When the reaction RuO4 → RuO3* + O* at a full inhibitor layer of butanethiol (bound by BuSH → C4H9S* + ½ H2; 5.7 per nm²) on bare Ru(0001) (1.57 nm² cell, gas at 10 Pa) is calculated with transition-state theory on rev-vdW-DF2//r2SCAN+rVV10 (remark: not checked against measurements; each molecule is taken to wait as the bound ion; from a constrained structure, not a true saddle; the adsorbed precursor is ionized, so this holds only at about one per cell; the inhibitors move aside, over an unknown barrier; the rate leaves out the wait in a deeper state, so may be far too fast; the top may be a constrained point on the way into the layer; with estimated vibrations), the log10 of the net rate per site in s⁻¹ at 150 °C, ignoring competing reactions is -7.1, the log10 of the net rate per site in s⁻¹ at 250 °C, ignoring competing reactions is -5.6 and the log10 of the net rate per site in s⁻¹ at 350 °C, ignoring competing reactions is -4.6.
We ran transition-state theory on rev-vdW-DF2//r2SCAN+rVV10 on the reaction O-H* + Hf(NMe2)4 → O-Hf(NMe2)3* + HNMe2 (Hf(NMe2)4 = tetrakis(dimethylamido)hafnium) at a full inhibitor layer of 2,2,6,6-tetramethyl-3,5-heptanedione (enol) (bound by Hthd + OH* → C11H19O2* + H2O; 1.7 per nm²) on a-HfO2 (6.7 OH/nm²) (1.19 nm² slab cell, gas phase at 10 Pa) (remark: not checked against measurements; a surface atom is drawn up, over an unknown barrier; an unconfirmed saddle; one patch of a glass that a learned potential made; with estimated vibrations) and found that its log10 of the net rate per site in s⁻¹ at 150 °C, ignoring competing reactions is -23.2, its log10 of the net rate per site in s⁻¹ at 250 °C, ignoring competing reactions is -19.8 and its log10 of the net rate per site in s⁻¹ at 350 °C, ignoring competing reactions is -17.5.